Calculations on the aqueous equilibrium [Zn(H2O)6]²⁺ + NH3 ⇌ [Zn(NH3)(H2O)5]²⁺ + H2O with r²SCAN-D4/SMD//B3LYP-D4 with no outer waters (remark: the same calculation in ωB97M-V/SMD missed its lab check; the method's mean absolute error on like measurements is 8.8 log units) yield a log stability constant (log₁₀ K) at 25 °C of 5.4.
Calculations on Sb single atom on freestanding graphene with a one-hexagon pore whose 6 edge atoms are singly passivated by F with HSE06+rVV10 on r²SCAN+rVV10 geometries (remark: not checked against measurements; a trap on the path costs more to leave; the highest hop lies on one face, not in the crossing; assumes that the spin changes freely) yield a penetration barrier through the sheet from the landing site of 1.84 eV.